[MS0] thoreaulite (Ta₂SnO₆), uniaxially strained by +1% along [010]: calculated band gap = 2.36 eV
[optPBE-vdW] Ti6C3N2 (space group C2/m), -3% biaxial strain in the (010) plane, other dimensions held: calculated band gap = 0.00 eV
[AM05] ZnTe (space group P63mc), +2% biaxial strain in the (0001) plane: calculated band gap = 1.08 eV; vs expt.: unstrained ZnTe (cubic, F-43m): band gap = 2.26 eV (300 K)
[GGA-PBEsol] anatase TiO2 (space group I41/amd), -1% biaxial strain in the (001) plane: calculated band gap = 2.19 eV; vs expt.: unstrained TiO2 (anatase, I41/amd): band gap = 3.2 eV (bulk value)
[r²SCAN] YLuSi₂ (space group Amm2, no. 38): calculated band gap = 0.00 eV
[MN12-SX] ScGe₂InTe₅ (space group P3m1, no. 156), using the ScGe₂BiTe₅ cell parameters: calculated band gap = 0.47 eV
[HSE] Ta₂B (space group I4/mcm, no. 140), uniaxially strained by +3% along [100]: calculated band gap = 0.00 eV; vs expt.: unstrained Ta2B (C16 (Al2Cu type), I4/mcm): band gap = 0 eV (a metal, no gap)
[WC+SOC] TaRuCoPt (space group Pmmm, no. 47): calculated band gap = 0.00 eV
[B3LYP] Pb6SiO8 (space group F-43m): calculated band gap = 3.63 eV
[PBEsol+SOC] CdGa₂PbAs₄ (space group I-42m, no. 121): calculated band gap = 0.00 eV
[HSE] Ba₂BO₃Br (space group P321, no. 150): calculated band gap = 4.16 eV
[HSE12s] Sc₂Co₃Si (space group P6₃/mmc, no. 194): calculated band gap = 0.00 eV
[HSE] ordered Co₂TaSi₁.₅Ge₀.₅ (space group Amm2, no. 38): calculated band gap = 0.00 eV
[GGA-PBEsol] Na₂CuSnCl₆ (space group R3, no. 146), 1 GPa: calculated band gap = 0.00 eV
[evGW0@r²SCAN] GaBP₂ (space group P3m1, no. 156): calculated band gap = 1.04 eV
[PBE0] YCoZn4 (space group F-43m), at 2.5 GPa: calculated band gap = 0.61 eV
[optPBE-vdW] Mn₂Fe₅Pt₃ (space group P2/m, no. 10), using the Mn₂Fe₅Ni₃ cell parameters (remark: doubtful): calculated band gap = 0.00 eV
[r²SCAN0] GaAl₂BN₄ (space group P2/m, no. 10): calculated band gap = 4.22 eV
[BLYP] WV2C (space group Cmcm), +3% uniaxial strain along [100], other dimensions held: calculated band gap = 0.00 eV
[HSE03+SOC] SrAuAs (space group P-6m2): calculated band gap = 0.00 eV
[GW (G0W0 from HSE06)] CuPN2 (space group I-42d), +1.6% biaxial strain in the (100) plane, other dimensions held: calculated band gap = 3.43 eV
[DD-RSH-CAM] CsBrF₂ (space group R-3m, no. 166): calculated band gap = 8.14 eV
[HSE06@PBE] Zn₂SiO₄-II, uniaxially strained by -3% along [001]: calculated band gap = 4.69 eV; vs expt.: unstrained Zn2SiO4 (willemite, R-3): band gap = 5.4 eV
[HSE] TiRhCoCd (space group I-4m2, no. 119), using the TiRhCoIn cell parameters: calculated band gap = 0.00 eV
[GGA-PBEsol] Ti4GaS8 (space group F-43m): calculated band gap = 0.00 eV
[HISS] HoKSe₂ (space group R-3m, no. 166): calculated band gap = 2.99 eV
[HSEsol] CsNa2Sb (space group Fm-3m): calculated band gap = 1.19 eV
[HSE06+D3] TiSn₂S₄Se₂ (space group Cm, no. 8), using the ZrSn₂S₄Se₂ cell parameters: calculated band gap = 0.98 eV
[r²SCANh] RbAg₂AuS₂ (space group C2/m, no. 12), ordered C2/m structure with 67% unlike-atom pairs: calculated band gap = 2.72 eV
[r²SCAN+rVV10] TiHf₅NiPt (space group Pmm2, no. 25): calculated band gap = 0.00 eV
[r²SCAN] ordered Pb₂ZnS₁.₅Se₁.₅ (space group C2/m, no. 12): calculated band gap = 0.45 eV
[DFT-LDA] NbVS₄ (space group C2/m, no. 12): calculated band gap = 0.00 eV